Calculated properties

Compound & Symmetry & Case & Functional & Remark & Result \\
\hline
HfSiO$_{4}$ & I4$_{1}$/amd, tetragonal & complex of F replacing O and Ti replacing Hf, ground-state configuration in each charge state & DD-r²SCAN & the supercell may bias an open shell's anisotropy; not checked against measurements & strain derivative of the formation energy in charge state 0 under tensile biaxial strain in the (001) plane 33 meV/%; lowest slope of formation energy vs. tensile strain among defect orientations, uniaxial stress along [100], charge 0 -23 meV/%; strain derivative of the defect formation energy for uniaxial stress along [100] (tensile strain positive), charge state 0, maximum over defect orientations 55 meV/% \\
monoclinic HfO$_{2}$ & P2$_{1}$/c, monoclinic & complex of Nb replacing Hf and interstitial N, ground-state configuration in each charge state & HSE06 & the pair may not be bound; the supercell may bias an open shell's anisotropy; not checked against measurements & slope of defect formation energy vs. (001) biaxial tensile strain, charge state +3, Fermi level at VBM -8 meV/%; formation energy change per unit tensile strain under [100] uniaxial stress, q = +3, E$_{F}$ at the valence band maximum 69 meV/% \\